Simulation summary

- clean a-InGaZnO₄ slab, surface Ga atom (bonded to H and 3 O; 1.9 Å below the adsorbate-free surface's top heavy atom) beside reacted SiH(NMe2)3 (split into C6H18N3Si (on O and Zn) and H (on Ga)), adsorbed at an areal density of 0.86/nm²: r2SCAN+rVV10 (remark: one small patch, and a learned potential made the glass; other products may be lower) interatomic distance between bonded Ga and H atoms 1.53 Å, smallest bonded Ga–O distance 1.83 Å, largest bond length d(Ga–O) 1.91 Å
- H-terminated Si(100)-(2×1) (one H per dimer atom), Ga atom (bonded to H and 3 Cl) of intact adsorbed GaCl3, adsorbed at an areal density of 0.85/nm²: r2SCAN+rVV10 (remark: at best metastable, as a reacted form is lower) interatomic distance between bonded Ga and H atoms 1.81 Å, smallest bonded Ga–Cl distance 2.12 Å, largest bond length d(Ga–Cl) 2.14 Å, height above the topmost non-hydrogen atom of the adsorbate-free surface 2.6 Å